Formula & System & Functional & Remark & NQCC C_Q for ¹⁷O [MHz] & EFG tensor asymmetry \\
\hline
amorphous InGaZnO4 of low density (5.24 g/cm³) & O atom (bonded to 2 In and 1 Ga; 3.60 Å from the defect) at an O vacancy (charge 0; the missing O was bonded to 1 In, 1 Ga and 1 Zn; nearest metals Ga at 1.5 Å, In at 1.9 Å, Zn at 3.0 Å, Zn at 3.4 Å and Zn at 3.7 Å) & r2SCAN meta-GGA & such values missed their lab check; a learned potential made the glass & 4.54 & 0.46 \\